InGeTe3 (space group P-31m) by HSE12 (remark: doubtful) → hole conductivity effective mass (directional harmonic mean) 0.294 m_e
YNiP2 (space group I-4m2) by PBEsol+DMFT → largest lasting magnetic moment of any d shell in the paramagnetic regime 0.008 Bohr magnetons, largest instantaneous d-electron local moment 0.985 Bohr magnetons
elpasolite-type K2LiFeF6, Li(Fe) (q = 0), 40-site supercell, all Δμ = 0 relative to the elemental phases by r2SCAN+rVV10 → formation enthalpy 4.47 eV
Ag2Cr2SnS6 (space group C2/m) by hybrid DFT (HSE06) → highest spin moment of any atom 3.036 Bohr magnetons
Ti2Mo3Si4 (space group P21/c), Sb(Si) (next to 4 Mo, 1 Si and 4 Ti), 1 of 16 replaced by DFT (LDA) → D(E) averaged from about 0.4 eV below to about 0.4 eV above EF 0.739 states/eV per atom
Ti3Mo2(0001) surface (space group R-3m), d_slab = 4.6 Å by DFT (r2SCAN) → mean nearest-neighbour distance 2.434 Å, slab thickness between the outermost nuclei 3.224 Å, shortest nearest-neighbor distance 2.367 Å
Ga4Al2PAs5 (space group R3), Bi(As) (site 2 of 3), 1 of 20 replaced by PBEsol+D3(BJ) (remark: doubtful: it includes the strain energy of another functional's geometry) → ΔE_sub 1.11 eV
La3Al2I2 (space group P-1), Al(I) (q = 0) (next to 1 I and 4 La), 28-site supercell, all Δμ = 0 relative to the elemental phases by DFT (r2SCAN) → formation enthalpy 4.06 eV
Ba2SbSnP (space group P21/m), (010) surface, 4.6 Å film by DFT (LDA) → E_vac − E_VBM 3.86 eV
Co4Pt3Pd (space group P4/mmm), Ga substituting for Co (next to 4 Co, 4 Pd and 4 Pt), 25% Ga by HSEsol → D(E) averaged from about 0.4 eV below to about 0.4 eV above EF 0.279 states/eV per atom, spin polarization near EF -29.20 %, cell spin magnetic moment 7.825 Bohr magnetons, highest spin moment of any atom 2.445 Bohr magnetons
Ca2AuGe2 (space group C2/m) by DFT (LDA) → D(E) averaged from about 0.4 eV below to about 0.4 eV above EF 0.311 states/eV per atom
Nb2CrMn (space group P4/mmm) by r2SCAN+rVV10 → D(E) averaged from about 0.4 eV below to about 0.4 eV above EF 0.683 states/eV per atom
ScZr2P(010) surface (space group Cmcm), d_slab = 10.4 Å by r2SCAN+SOC → surface energy 1.55 J/m2
Ru5Ni2Pt (space group Cm) by DFT (r2SCAN) → V/N 13.1 Å³/atom
Y3Cu2In3 (space group P31m), v(In) (q = 0), supercell of 24 atoms by r2SCAN+SOC → D(E) averaged from about 0.4 eV below to about 0.4 eV above EF 0.626 states/eV per atom
NbSe2 (space group P63/mmc) by rev-vdW-DF2 → D(E) averaged from about 0.4 eV below to about 0.4 eV above EF 0.632 states/eV per atom
NiPtO3 (space group R-3) by DFT (r2SCAN) (remark: not the ground state) → magnetic moment per atom 0.40 μB per atom
Co2Rh4Ni5 (space group P-1) by DFT-PBEsol → D(E) averaged from about 0.4 eV below to about 0.4 eV above EF 1.470 states/eV per atom, spin polarization near EF -20.58 %, highest spin moment of any atom 1.775 Bohr magnetons, mixing enthalpy with respect to P-1 Rh6Ni5 and P-1 Co6Ni5 18.69 meV/atom
Mg2LaAs2 (space group P-3m1) by DFT-PBEsol → ΔHf -0.94 eV per atom
SnS2 (space group I41/amd), Lu substituting for Sn, 1 in 8 by PET-OMat-S (machine-learned potential) → ΔE_sub -2.98 eV
2H-InAs, Au(In), 1 of 18 replaced by DFT (LDA) (remark: doubtful: it includes the strain energy of another functional's geometry) → ΔE_sub 1.53 eV
Mg3Zn4O7 (space group Imm2), neutral O vacancy (site 3 of 4), 28-atom cell by DFT (r2SCAN) → average nearest-neighbor outward relaxation at the defect site -0.140 Å, maximum host-atom displacement Δr_max 0.265 Å
Y3PdAg2 (space group P-3m1), Pt(Pd), 1 of 6 replaced by optB88-vdW (remark: doubtful: it includes the strain energy of another functional's geometry) → ΔE_sub -0.94 eV
YV6Sn6 (space group P6/mmm) by hybrid DFT (HSE06) → D(E) averaged from about 0.4 eV below to about 0.4 eV above EF 0.361 states/eV per atom